DFT results

K4LiO8Pu3 (R-3m, #166)
functional: r²SCAN
distance between the nearest plutonium and oxygen atoms: 2.27 Å
distance between the nearest lithium and oxygen atoms: 2.45 Å
distance between the nearest potassium and oxygen atoms: 2.69 Å